Simulation summary

compound; case; method; remark; quadrupole coupling C_Q of ¹⁷O [MHz]
amorphous In-Ga-Zn oxide (In:Ga:Zn = 10:1:1); "O atom (bonded to 3 In and 1 Zn; 3.35 Å from the defect) at an O vacancy (charge +2; the missing O was bonded to 4 In; nearest metals In at 2.0 Å, In at 2.2 Å, In at 2.3 Å, In at 2.3 Å and Ga at 3.4 Å)"; HSE06 on r2SCAN geometries; "such values missed their lab check; a learned potential made the glass"; -1.55